Relaxed structures from a DFT study of interstitial Al at the C core of the basal 90° Shockley partial in SiC (P63mc)

They can include metastable forms and reference structures, such as a clean host or a free molecule. Learned potentials proposed many of the starting structures, and made any amorphous part.

The defect in the dipole's cell (AlC448Si448, charge +1), relaxed in r2SCAN:
897
Lattice="19.5527 -20.1928 -1.5565 17.7566 20.1928 1.5522 0 0 12.3107" pbc="T T T"
Si 8.988 -2.38 -0.16
C 17.569 -17.967 -0.021
Si 19.357 -17.344 -0.019
C 19.449 -15.452 -0.017
Si 15.934 -14.795 -0.016
Si 21.234 -14.824 -0.018
C 15.968 -12.905 -0.014
C 21.281 -12.924 -0.016
Si 14.204 -12.275 -0.013
Si 19.508 -12.289 -0.015
Si 24.847 -12.307 -0.02
C 14.206 -10.402 -0.012
C 19.521 -10.398 -0.013
C 24.864 -10.4 -0.014
Si 12.431 -9.791 -0.013
Si 17.743 -9.767 -0.011
Si 23.082 -9.756 -0.013
Si 28.432 -9.761 -0.015
C 12.418 -7.917 -0.017
C 17.725 -7.876 -0.009
C 23.077 -7.847 -0.009
C 28.44 -7.835 -0.008
Si 8.882 -7.334 -0.026
Si 14.179 -7.29 -0.011
Si 19.494 -7.243 -0.008
Si 24.858 -7.199 -0.008
Si 30.232 -7.207 -0.017
C 8.887 -5.473 -0.046
C 14.146 -5.415 -0.008
C 19.444 -5.353 -0.006
C 24.83 -5.288 -0.003
C 30.256 -5.291 -0.022
Si 10.655 -4.889 -0.01
Si 5.395 -4.806 -0.03
Si 15.891 -4.756 -0.005
Si 21.208 -4.707 -0.007
Si 32.075 -4.692 -0.014
Si 26.618 -4.619 0.031
C 10.668 -3.057 0.007
C 5.457 -2.927 -0.039
C 15.804 -2.865 0.001
C 21.097 -2.812 -0.009
C 32.154 -2.786 -0.021
Si 14.029 -2.269 0.003
Si 3.739 -2.247 -0.025
Si 19.281 -2.199 -0.003
Si 24.645 -2.115 0.013
Si 30.367 -2.108 -0.032
C 13.866 -0.377 0.013
C 19.073 -0.314 0.001
C 35.981 -0.306 -0.017
Si 12.103 0.209 0.034
C 26.564 -2.685 0.091
Si 27.167 0.541 0.369
Si 9.717 0.085 1.247
C 8.07 -2.925 1.406
Si 25.08 0.538 1.404
C 8.915 2.092 1.424
C 20.22 -17.983 1.524
Si 22.025 -17.365 1.526
C 22.114 -15.471 1.522
C 16.801 -15.433 1.521
Si 23.91 -14.852 1.519
Si 18.577 -14.808 1.52
C 13.324 -12.88 1.526
C 18.621 -12.914 1.523
C 23.952 -12.943 1.521
Si 16.854 -12.282 1.524
Si 22.173 -12.295 1.522
C 11.549 -10.406 1.527
C 16.861 -10.4 1.526
C 22.191 -10.397 1.525
C 27.539 -10.411 1.524
Si 9.773 -9.799 1.525
Si 15.086 -9.779 1.528
Si 20.408 -9.763 1.527
Si 25.758 -9.754 1.525
C 9.767 -7.931 1.514
C 15.069 -7.896 1.529
C 20.394 -7.864 1.53
C 25.761 -7.834 1.53
Si 11.538 -7.327 1.528
Si 16.83 -7.26 1.531
Si 22.169 -7.226 1.53
Si 27.547 -7.188 1.535
C 11.526 -5.468 1.533
C 6.26 -5.426 1.512
C 16.783 -5.375 1.536
C 22.123 -5.332 1.533
C 27.555 -5.27 1.546
Si 8.029 -4.819 1.474
Si 13.268 -4.806 1.534
Si 18.537 -4.729 1.535
Si 23.895 -4.676 1.534
Si 29.381 -4.657 1.531
C 2.865 -2.871 1.526
C 13.223 -2.922 1.545
C 18.429 -2.836 1.538
C 23.78 -2.782 1.536
C 29.449 -2.76 1.531
Si 11.469 -2.363 1.535
Si 6.325 -2.31 1.489
Si 16.632 -2.222 1.547
Si 21.947 -2.175 1.535
Si 33.104 -2.175 1.522
C 6.207 -0.484 1.525
C 1.29 -0.32 1.538
C 21.701 -0.292 1.533
C 33.344 -0.282 1.495
Si 3.076 0.291 1.533
Si 19.906 0.328 1.544
Si 35.14 0.334 1.516
Si 29.917 0.395 1.522
C 3.339 2.183 1.538
C 19.73 2.221 1.545
Si 10.777 2.736 1.535
Si 5.152 2.802 1.514
Si 21.473 2.868 1.542
Si 31.851 2.895 1.539
C 10.676 4.636 1.539
C 5.242 4.693 1.533
C 16.071 4.709 1.546
C 21.398 4.753 1.546
C 31.917 4.781 1.539
Si 7.042 5.322 1.507
Si 12.474 5.306 1.544
Si 17.843 5.356 1.544
Si 28.423 5.462 1.546
C 7.074 7.231 1.53
C 12.44 7.216 1.544
C 17.799 7.251 1.544
C 23.119 7.289 1.547
C 28.424 7.327 1.542
Si 10.656 7.856 1.539
Si 16.014 7.868 1.544
Si 21.343 7.892 1.545
Si 26.65 7.922 1.548
C 10.657 9.769 1.542
C 16.005 9.762 1.544
C 21.329 9.771 1.542
C 26.643 9.785 1.54
Si 14.228 10.4 1.544
Si 19.557 10.398 1.542
Si 24.868 10.394 1.541
C 14.247 12.305 1.545
C 19.569 12.288 1.541
C 24.867 12.265 1.535
Si 16.036 12.927 1.544
Si 21.344 12.901 1.538
C 16.087 14.821 1.544
C 21.379 14.782 1.534
Si 17.88 15.446 1.541
C 17.985 17.344 1.542
Si 16.236 17.991 1.543
Si 27.658 -2.093 1.606
C 11.391 -0.474 1.568
C 16.418 -0.335 1.565
Si 14.605 0.275 1.593
C 14.39 2.169 1.558
C 30.077 2.289 1.556
C 24.91 2.39 1.552
Si 16.165 2.819 1.551
Si 26.66 2.996 1.601
C 26.663 4.851 1.573
Si 23.149 5.409 1.551
C 28.15 -0.239 1.736
Al 7.54 0.733 1.887
C 8.842 -0.45 2.751
Si 8.885 -7.323 3.045
C 8.886 -5.455 3.022
Si 8.89 -2.306 2.955
Si 24.686 -2.119 3.045
C 24.415 -0.236 3.001
C 30.809 -0.25 3.012
Si 32.55 0.36 3.047
C 6.112 2.087 3.019
C 7.955 4.695 3.046
C 17.564 -17.965 3.058
Si 19.353 -17.34 3.06
C 19.446 -15.448 3.059
Si 15.943 -14.781 3.062
Si 21.232 -14.822 3.058
C 15.975 -12.897 3.064
C 21.279 -12.922 3.06
Si 14.206 -12.277 3.066
Si 19.506 -12.288 3.062
Si 24.849 -12.306 3.058
C 14.207 -10.404 3.067
C 19.521 -10.398 3.065
C 24.865 -10.399 3.063
Si 12.433 -9.795 3.066
Si 17.742 -9.768 3.067
Si 23.082 -9.756 3.065
Si 28.432 -9.759 3.066
C 12.423 -7.927 3.063
C 17.724 -7.877 3.07
C 23.077 -7.847 3.068
C 28.44 -7.833 3.074
Si 14.181 -7.29 3.068
Si 19.493 -7.244 3.07
Si 24.858 -7.2 3.068
Si 30.232 -7.207 3.075
C 14.147 -5.414 3.074
C 19.442 -5.355 3.074
C 24.833 -5.291 3.07
C 30.258 -5.292 3.082
Si 5.408 -4.798 3.06
Si 10.641 -4.838 3.058
Si 15.888 -4.752 3.076
Si 21.206 -4.709 3.072
Si 32.081 -4.699 3.071
Si 26.621 -4.621 3.075
C 10.627 -2.959 3.066
C 5.487 -2.912 3.063
C 15.794 -2.858 3.086
C 21.09 -2.817 3.073
C 32.173 -2.805 3.074
C 26.572 -2.689 3.078
Si 3.749 -2.268 3.075
Si 14.01 -2.258 3.099
Si 19.277 -2.201 3.078
Si 30.404 -2.112 3.067
C 3.843 -0.367 3.121
C 19.06 -0.316 3.077
C 35.974 -0.304 3.069
Si 0.467 0.318 3.086
Si 17.266 0.308 3.094
Si 22.561 0.362 3.051
C 11.66 2.098 3.104
C 17.077 2.202 3.088
C 22.357 2.249 3.083
C 32.702 2.255 3.071
C 27.522 2.38 3.146
Si 7.977 2.849 3.099
Si 13.466 2.773 3.099
Si 18.832 2.844 3.082
Si 24.072 2.934 3.102
Si 34.475 2.871 3.069
Si 29.272 3.002 3.09
C 13.377 4.672 3.086
C 18.744 4.731 3.083
C 24.031 4.806 3.101
C 29.297 4.854 3.08
Si 9.779 5.298 3.079
Si 15.162 5.332 3.085
Si 20.504 5.377 3.083
Si 31.066 5.438 3.078
Si 25.782 5.45 3.106
C 9.761 7.212 3.079
C 15.121 7.235 3.083
C 20.464 7.266 3.083
C 25.769 7.318 3.091
Si 7.977 7.867 3.074
Si 13.335 7.858 3.084
Si 18.685 7.88 3.082
Si 23.995 7.911 3.086
Si 29.308 7.922 3.082
C 13.33 9.763 3.083
C 18.672 9.767 3.081
C 23.984 9.78 3.08
Si 11.553 10.418 3.082
Si 16.898 10.398 3.082
Si 22.213 10.4 3.08
C 11.565 12.34 3.085
C 16.915 12.296 3.082
C 22.22 12.284 3.077
Si 13.363 12.949 3.083
Si 18.695 12.917 3.08
Si 23.994 12.889 3.072
C 13.405 14.848 3.082
C 18.744 14.807 3.08
Si 20.527 15.425 3.076
Si 15.213 15.464 3.082
C 15.315 17.363 3.082
Si 18.883 17.974 3.084
C 13.743 -0.374 3.161
Si 5.593 0.15 3.162
Si 11.866 0.193 3.226
Si 27.869 0.567 3.44
Si 8.452 0.227 4.394
C 8.085 -2.977 4.512
Si 29.96 0.542 4.469
C 20.22 -17.978 4.594
Si 22.026 -17.356 4.598
C 22.113 -15.465 4.594
C 16.798 -15.434 4.6
Si 23.911 -14.854 4.591
Si 18.575 -14.807 4.599
C 13.32 -12.887 4.605
C 18.62 -12.913 4.601
C 23.952 -12.944 4.593
Si 16.853 -12.281 4.604
Si 22.174 -12.295 4.598
C 11.549 -10.406 4.604
C 16.86 -10.399 4.606
C 22.191 -10.397 4.603
C 27.538 -10.409 4.602
Si 9.773 -9.801 4.598
Si 15.085 -9.777 4.606
Si 20.408 -9.762 4.604
Si 25.759 -9.752 4.603
C 9.767 -7.935 4.584
C 15.067 -7.894 4.609
C 20.396 -7.862 4.608
C 25.76 -7.832 4.608
Si 11.535 -7.325 4.595
Si 16.829 -7.259 4.61
Si 22.171 -7.223 4.608
Si 27.543 -7.179 4.613
C 11.519 -5.462 4.593
C 6.264 -5.442 4.592
C 16.782 -5.374 4.615
C 22.13 -5.327 4.61
C 27.533 -5.246 4.625
Si 8.034 -4.848 4.561
Si 13.261 -4.804 4.612
Si 18.536 -4.729 4.614
Si 23.906 -4.669 4.607
Si 29.335 -4.606 4.608
C 2.871 -2.872 4.618
C 13.204 -2.922 4.627
C 18.426 -2.836 4.618
C 23.814 -2.766 4.599
C 29.331 -2.633 4.602
Si 11.438 -2.379 4.649
Si 6.392 -2.297 4.598
Si 16.631 -2.22 4.626
Si 21.958 -2.172 4.605
Si 33.114 -2.176 4.604
C 6.612 -0.393 4.641
C 1.312 -0.32 4.641
C 16.429 -0.333 4.635
C 21.702 -0.292 4.581
C 33.343 -0.283 4.602
Si 19.904 0.328 4.605
Si 35.136 0.336 4.611
Si 25.12 0.389 4.6
C 8.819 2.115 4.564
C 3.366 2.182 4.619
C 14.405 2.175 4.634
C 19.725 2.221 4.619
C 24.957 2.288 4.633
C 30.135 2.392 4.618
Si 10.711 2.693 4.63
Si 5.206 2.763 4.63
Si 16.171 2.824 4.627
Si 21.467 2.868 4.619
Si 31.884 2.938 4.612
C 10.664 4.623 4.622
C 5.259 4.67 4.604
C 16.075 4.713 4.623
C 21.395 4.754 4.622
C 26.661 4.838 4.648
C 31.936 4.81 4.615
Si 7.054 5.319 4.617
Si 12.464 5.298 4.625
Si 17.845 5.358 4.622
Si 23.142 5.422 4.627
Si 28.423 5.451 4.63
C 7.076 7.23 4.612
C 12.438 7.215 4.622
C 17.8 7.252 4.621
C 23.115 7.297 4.624
C 28.424 7.32 4.622
Si 10.657 7.859 4.621
Si 16.016 7.87 4.621
Si 21.341 7.896 4.621
Si 26.651 7.921 4.626
C 10.657 9.772 4.621
C 16.006 9.764 4.62
C 21.328 9.774 4.618
C 26.643 9.783 4.616
Si 14.229 10.403 4.621
Si 19.558 10.4 4.619
Si 24.87 10.396 4.616
C 14.247 12.309 4.621
C 19.571 12.291 4.619
C 24.87 12.271 4.609
Si 16.036 12.928 4.621
Si 21.347 12.905 4.616
C 16.087 14.822 4.621
C 21.387 14.79 4.616
Si 17.881 15.448 4.621
C 17.986 17.347 4.625
Si 16.234 17.992 4.623
Si 27.379 -2.064 4.673
Si 3.111 0.293 4.677
Si 14.625 0.281 4.659
Si 26.667 2.977 4.674
C 26.894 -0.232 4.799
C 11.056 -0.548 4.885
C 9.511 -0.547 5.641
Si 8.988 -2.382 6.01
C 17.565 -17.964 6.131
Si 19.353 -17.338 6.132
C 19.447 -15.447 6.135
Si 15.933 -14.794 6.139
Si 21.232 -14.819 6.134
C 15.968 -12.905 6.141
C 21.28 -12.92 6.137
Si 14.203 -12.275 6.142
Si 19.507 -12.287 6.139
Si 24.849 -12.308 6.134
C 14.205 -10.402 6.144
C 19.521 -10.397 6.143
C 24.864 -10.4 6.14
Si 12.43 -9.79 6.144
Si 17.743 -9.767 6.144
Si 23.082 -9.756 6.142
Si 28.433 -9.759 6.142
C 12.416 -7.917 6.142
C 17.725 -7.875 6.147
C 23.077 -7.847 6.146
C 28.44 -7.833 6.147
Si 8.885 -7.347 6.122
Si 14.177 -7.286 6.148
Si 19.494 -7.243 6.147
Si 24.858 -7.198 6.147
Si 30.232 -7.207 6.139
C 8.894 -5.496 6.098
C 30.256 -5.291 6.133
Si 10.653 -4.891 6.147
Si 5.409 -4.807 6.13
Si 21.208 -4.707 6.148
Si 32.074 -4.692 6.141
C 5.494 -2.916 6.127
C 21.096 -2.812 6.146
C 32.152 -2.786 6.134
Si 30.365 -2.108 6.123
C 24.237 -0.261 6.104
C 35.983 -0.305 6.144
C 30.628 -0.216 6.075
Si 22.497 0.352 6.13
Si 32.478 0.371 6.118
C 32.688 2.257 6.149
Si 7.957 2.737 6.137
Si 34.469 2.869 6.149
C 7.957 4.653 6.142
Si 23.994 12.879 6.15
C 14.14 -5.409 6.155
C 19.444 -5.353 6.15
C 24.831 -5.288 6.152
Si 15.885 -4.752 6.155
Si 26.618 -4.619 6.186
C 10.665 -3.06 6.168
C 15.79 -2.86 6.164
C 26.564 -2.685 6.246
Si 14.008 -2.258 6.172
Si 3.783 -2.243 6.153
Si 19.28 -2.199 6.154
Si 24.646 -2.115 6.168
C 13.808 -0.369 6.199
C 4.042 -0.347 6.204
C 19.071 -0.313 6.157
Si 0.462 0.322 6.161
Si 17.262 0.31 6.173
C 6.104 2.134 6.178
C 11.702 2.119 6.165
C 17.076 2.203 6.168
C 22.348 2.248 6.153
C 27.512 2.357 6.226
Si 13.48 2.793 6.167
Si 18.833 2.843 6.162
Si 24.066 2.938 6.155
Si 29.264 2.95 6.173
C 13.388 4.686 6.163
C 18.744 4.731 6.161
C 24.028 4.808 6.159
C 29.29 4.823 6.167
Si 9.765 5.289 6.158
Si 15.167 5.339 6.161
Si 20.504 5.376 6.161
Si 25.782 5.448 6.18
Si 31.059 5.427 6.157
C 9.759 7.212 6.157
C 15.125 7.239 6.16
C 20.465 7.266 6.16
C 25.769 7.316 6.167
Si 7.978 7.87 6.155
Si 13.338 7.86 6.16
Si 18.685 7.88 6.16
Si 23.995 7.91 6.162
Si 29.309 7.923 6.159
C 13.333 9.763 6.159
C 18.672 9.767 6.159
C 23.985 9.779 6.156
Si 11.555 10.414 6.161
Si 16.898 10.398 6.159
Si 22.213 10.397 6.157
C 11.571 12.33 6.163
C 16.915 12.296 6.159
C 22.22 12.28 6.154
Si 13.365 12.946 6.163
Si 18.696 12.917 6.158
C 13.411 14.845 6.164
C 18.746 14.807 6.159
Si 20.53 15.426 6.16
Si 15.216 15.463 6.162
C 15.321 17.361 6.163
Si 18.89 17.974 6.17
Si 5.932 0.234 6.252
Si 12.016 0.221 6.261
Si 27.167 0.541 6.525
Si 9.436 0.204 7.429
C 8.074 -3.027 7.539
Si 8.031 -4.876 7.621
C 33.336 -0.282 7.647
Si 25.08 0.538 7.559
C 8.975 2.097 7.603
C 20.211 -17.979 7.669
Si 22.015 -17.354 7.667
C 22.108 -15.462 7.671
C 16.801 -15.432 7.677
Si 18.577 -14.807 7.675
Si 23.906 -14.845 7.666
C 13.324 -12.881 7.682
C 18.621 -12.913 7.678
C 23.949 -12.938 7.673
Si 16.853 -12.282 7.679
Si 22.173 -12.293 7.677
C 11.549 -10.407 7.683
C 16.86 -10.399 7.682
C 22.19 -10.396 7.681
C 27.539 -10.41 7.68
Si 9.773 -9.802 7.681
Si 15.085 -9.778 7.683
Si 20.407 -9.762 7.682
Si 25.758 -9.754 7.68
C 9.766 -7.935 7.67
C 15.068 -7.895 7.684
C 20.394 -7.864 7.685
C 25.761 -7.834 7.685
Si 11.534 -7.326 7.686
Si 16.829 -7.259 7.686
Si 22.169 -7.226 7.685
Si 27.547 -7.188 7.69
C 6.257 -5.45 7.668
C 11.516 -5.465 7.694
C 16.782 -5.374 7.691
C 22.124 -5.333 7.688
C 27.555 -5.27 7.702
Si 13.252 -4.791 7.693
Si 18.536 -4.728 7.69
Si 23.895 -4.676 7.689
Si 29.38 -4.657 7.687
C 2.876 -2.872 7.681
C 13.183 -2.899 7.71
C 18.427 -2.835 7.693
C 23.781 -2.782 7.691
C 29.448 -2.76 7.686
Si 6.373 -2.359 7.679
Si 11.413 -2.316 7.703
Si 16.628 -2.219 7.703
Si 21.948 -2.175 7.689
Si 33.101 -2.175 7.676
C 1.321 -0.318 7.688
C 16.413 -0.332 7.72
C 21.703 -0.292 7.687
Si 3.13 0.3 7.698
Si 14.597 0.283 7.748
Si 19.909 0.329 7.697
Si 35.129 0.337 7.667
Si 29.916 0.395 7.677
C 3.341 2.194 7.689
C 14.394 2.176 7.716
C 19.731 2.222 7.7
C 30.077 2.289 7.711
C 24.91 2.39 7.707
Si 5.168 2.797 7.689
Si 10.764 2.76 7.691
Si 16.166 2.822 7.707
Si 21.474 2.868 7.696
Si 31.85 2.895 7.694
C 5.243 4.696 7.684
C 10.692 4.66 7.697
C 16.073 4.713 7.702
C 21.399 4.753 7.701
C 31.916 4.781 7.695
C 26.663 4.851 7.728
Si 7.05 5.315 7.675
Si 12.476 5.317 7.702
Si 17.844 5.357 7.7
Si 23.149 5.409 7.706
Si 28.424 5.462 7.702
C 7.075 7.232 7.687
C 12.445 7.225 7.699
C 17.8 7.252 7.699
C 23.12 7.289 7.702
C 28.425 7.327 7.697
Si 10.657 7.856 7.698
Si 16.016 7.87 7.7
Si 21.343 7.892 7.699
Si 26.651 7.922 7.703
C 10.657 9.771 7.699
C 16.006 9.764 7.699
C 21.33 9.77 7.696
C 26.644 9.784 7.694
Si 14.229 10.401 7.7
Si 19.558 10.398 7.697
Si 24.868 10.391 7.694
C 14.248 12.306 7.701
C 19.571 12.289 7.696
C 24.867 12.26 7.688
Si 16.036 12.927 7.699
Si 21.347 12.901 7.694
C 16.087 14.821 7.7
C 21.389 14.784 7.693
Si 17.881 15.446 7.699
C 17.986 17.342 7.703
Si 16.237 17.991 7.701
Si 27.657 -2.093 7.762
C 11.189 -0.422 7.79
Si 26.66 2.995 7.756
C 6.751 -0.522 7.9
C 28.149 -0.239 7.892
C 8.282 -0.527 8.67
Si 8.812 -2.36 9.082
Si 7.935 2.719 9.137
C 17.563 -17.966 9.212
Si 19.352 -17.341 9.211
C 19.445 -15.449 9.214
Si 15.944 -14.782 9.218
Si 21.231 -14.821 9.212
C 15.975 -12.898 9.22
C 21.279 -12.922 9.216
Si 14.206 -12.277 9.222
Si 19.507 -12.288 9.218
Si 24.849 -12.309 9.211
C 14.207 -10.405 9.222
C 19.52 -10.398 9.221
C 24.865 -10.401 9.218
Si 12.433 -9.795 9.221
Si 17.742 -9.769 9.222
Si 23.082 -9.756 9.22
Si 28.432 -9.76 9.221
C 12.422 -7.926 9.219
C 17.725 -7.877 9.224
C 23.077 -7.847 9.223
C 28.44 -7.834 9.23
Si 8.883 -7.335 9.206
Si 14.179 -7.288 9.222
Si 19.493 -7.244 9.224
Si 24.858 -7.2 9.224
Si 30.232 -7.207 9.231
C 8.879 -5.472 9.186
C 14.143 -5.41 9.225
C 19.443 -5.355 9.228
C 24.833 -5.291 9.225
C 30.257 -5.292 9.238
Si 5.403 -4.817 9.215
Si 10.623 -4.835 9.214
Si 15.886 -4.751 9.23
Si 21.206 -4.709 9.226
Si 32.08 -4.699 9.226
Si 26.621 -4.621 9.231
C 5.485 -2.938 9.218
C 10.58 -2.939 9.228
C 15.788 -2.856 9.239
C 21.091 -2.817 9.227
C 32.172 -2.805 9.229
C 26.572 -2.689 9.234
Si 3.767 -2.252 9.219
Si 14.001 -2.253 9.25
Si 19.28 -2.2 9.231
Si 24.686 -2.119 9.2
Si 30.403 -2.112 9.222
C 3.945 -0.35 9.235
C 19.066 -0.315 9.228
C 35.963 -0.304 9.21
C 24.415 -0.236 9.156
C 30.807 -0.25 9.167
Si 0.451 0.322 9.215
Si 17.275 0.311 9.242
Si 22.561 0.362 9.206
Si 32.547 0.361 9.202
C 6.057 2.131 9.209
C 17.08 2.204 9.242
C 22.357 2.249 9.238
C 32.702 2.255 9.226
Si 18.834 2.846 9.237
Si 34.474 2.871 9.223
Si 29.272 3.001 9.246
C 7.95 4.641 9.191
C 13.382 4.68 9.242
C 18.745 4.733 9.238
C 29.297 4.854 9.236
Si 9.758 5.28 9.227
Si 15.164 5.336 9.241
Si 20.505 5.377 9.238
Si 31.066 5.438 9.234
C 9.756 7.206 9.235
C 15.123 7.238 9.239
C 20.465 7.266 9.238
C 25.77 7.318 9.246
Si 7.977 7.867 9.228
Si 13.335 7.86 9.24
Si 18.685 7.88 9.237
Si 23.995 7.909 9.241
Si 29.309 7.921 9.237
C 13.33 9.764 9.24
C 18.672 9.766 9.236
C 23.984 9.777 9.234
Si 11.552 10.418 9.238
Si 16.898 10.398 9.237
Si 22.212 10.394 9.235
C 11.565 12.34 9.24
C 16.916 12.296 9.237
C 22.217 12.274 9.232
Si 13.362 12.949 9.238
Si 18.697 12.916 9.236
Si 23.99 12.872 9.227
C 13.404 14.848 9.237
C 18.747 14.806 9.235
Si 20.532 15.425 9.232
Si 15.211 15.463 9.237
C 15.31 17.362 9.235
Si 18.894 17.975 9.236
C 13.733 -0.367 9.307
Si 5.745 0.237 9.27
C 11.674 2.118 9.26
C 27.522 2.38 9.302
Si 13.468 2.783 9.255
Si 24.072 2.934 9.257
C 24.031 4.806 9.256
Si 25.783 5.45 9.262
Si 11.861 0.217 9.364
Si 27.869 0.567 9.597
Si 8.316 0.21 10.499
Si 29.961 0.542 10.625
C 20.216 -17.983 10.75
Si 22.017 -17.361 10.746
Si 23.906 -14.847 10.744
C 9.765 -7.932 10.748
Si 11.533 -7.323 10.75
C 6.256 -5.453 10.75
C 11.515 -5.458 10.745
Si 8.02 -4.856 10.721
C 8.054 -2.986 10.676
C 2.859 -2.874 10.749
C 1.279 -0.319 10.749
C 21.703 -0.292 10.736
Si 3.063 0.301 10.745
C 8.787 2.079 10.675
Si 5.167 2.794 10.747
Si 7.05 5.304 10.738
C 22.111 -15.467 10.751
C 16.799 -15.435 10.756
Si 18.577 -14.81 10.756
C 13.32 -12.887 10.761
C 18.621 -12.915 10.757
C 23.95 -12.94 10.751
Si 16.854 -12.282 10.759
Si 22.173 -12.295 10.755
C 11.548 -10.406 10.76
C 16.861 -10.4 10.761
C 22.19 -10.396 10.759
C 27.537 -10.413 10.756
Si 9.772 -9.8 10.758
Si 15.086 -9.777 10.76
Si 20.408 -9.762 10.76
Si 25.758 -9.754 10.758
C 15.069 -7.895 10.761
C 20.396 -7.862 10.763
C 25.76 -7.833 10.763
Si 16.83 -7.26 10.763
Si 22.172 -7.224 10.763
Si 27.542 -7.179 10.769
C 16.784 -5.376 10.766
C 22.13 -5.327 10.765
C 27.533 -5.247 10.781
Si 13.26 -4.806 10.764
Si 18.538 -4.729 10.767
Si 23.906 -4.669 10.763
Si 29.335 -4.606 10.763
C 13.2 -2.924 10.777
C 18.43 -2.837 10.77
C 23.815 -2.767 10.755
C 29.332 -2.633 10.758
Si 11.434 -2.377 10.791
Si 6.355 -2.301 10.758
Si 16.637 -2.221 10.773
Si 21.959 -2.172 10.759
Si 33.114 -2.176 10.758
Si 27.378 -2.064 10.828
C 6.539 -0.4 10.827
C 16.445 -0.333 10.777
C 33.342 -0.284 10.756
Si 14.651 0.284 10.789
Si 19.905 0.328 10.759
Si 35.135 0.335 10.76
Si 25.12 0.389 10.756
C 3.335 2.192 10.76
C 14.411 2.177 10.787
C 19.726 2.221 10.775
C 24.957 2.287 10.788
C 30.135 2.392 10.774
Si 10.692 2.68 10.765
Si 16.175 2.826 10.782
Si 21.467 2.868 10.774
Si 31.885 2.938 10.769
Si 26.667 2.977 10.83
C 10.653 4.613 10.775
C 5.243 4.692 10.76
C 16.077 4.714 10.779
C 21.396 4.754 10.777
C 26.661 4.838 10.804
C 31.937 4.81 10.771
Si 12.456 5.293 10.776
Si 17.846 5.358 10.777
Si 23.142 5.422 10.783
Si 28.424 5.451 10.785
C 7.076 7.223 10.762
C 12.435 7.211 10.776
C 17.801 7.252 10.777
C 23.116 7.296 10.78
C 28.425 7.32 10.778
Si 10.653 7.853 10.773
Si 16.016 7.87 10.777
Si 21.341 7.894 10.777
Si 26.651 7.92 10.782
C 10.656 9.769 10.776
C 16.006 9.763 10.776
C 21.328 9.771 10.774
C 26.644 9.782 10.773
Si 14.229 10.402 10.777
Si 19.557 10.397 10.775
Si 24.869 10.391 10.772
C 14.247 12.308 10.777
C 19.569 12.287 10.774
C 24.867 12.262 10.767
Si 16.036 12.927 10.776
Si 21.344 12.898 10.771
C 16.086 14.821 10.775
C 21.383 14.779 10.769
Si 17.879 15.446 10.772
C 17.981 17.344 10.769
Si 16.231 17.992 10.771
C 11.066 -0.543 10.997
C 26.893 -0.232 10.955
C 9.533 -0.545 11.7
C 30.631 -0.216 12.231
Si 7.918 2.751 12.205
C 3.851 -0.346 12.272
C 24.237 -0.261 12.26
Si 5.631 0.234 12.289
Si 0.458 0.318 12.301
Si 17.265 0.309 12.326
Si 22.495 0.352 12.287
Si 32.482 0.371 12.275
C 6.049 2.132 12.31
C 11.694 2.101 12.31
C 17.076 2.202 12.323
C 22.348 2.248 12.309
C 32.69 2.256 12.306
Si 13.482 2.791 12.318
Si 18.834 2.842 12.318
Si 24.066 2.938 12.31
Si 29.264 2.95 12.329
Si 34.471 2.867 12.306
C 7.943 4.65 12.285
C 13.383 4.681 12.316
C 18.744 4.73 12.317
C 24.028 4.808 12.314
C 29.29 4.823 12.322
Si 9.757 5.28 12.303
Si 15.166 5.337 12.316
Si 20.505 5.376 12.317
Si 25.782 5.448 12.336
Si 31.059 5.427 12.312
C 9.756 7.204 12.313
C 15.123 7.237 12.315
C 20.464 7.265 12.316
C 25.769 7.316 12.323
Si 7.976 7.865 12.303
Si 13.335 7.856 12.313
Si 18.685 7.879 12.316
Si 23.995 7.91 12.319
Si 29.308 7.923 12.314
C 13.332 9.76 12.315
C 18.671 9.766 12.315
C 23.984 9.778 12.313
Si 11.555 10.413 12.315
Si 16.897 10.398 12.315
Si 22.212 10.395 12.313
C 11.571 12.328 12.318
C 16.914 12.295 12.315
C 22.217 12.275 12.31
Si 13.365 12.946 12.318
Si 18.694 12.916 12.313
Si 23.991 12.872 12.306
C 13.41 14.845 12.319
C 18.741 14.805 12.311
Si 20.524 15.424 12.306
Si 15.215 15.463 12.315
C 15.32 17.361 12.315
Si 18.879 17.975 12.307
C 27.512 2.357 12.381
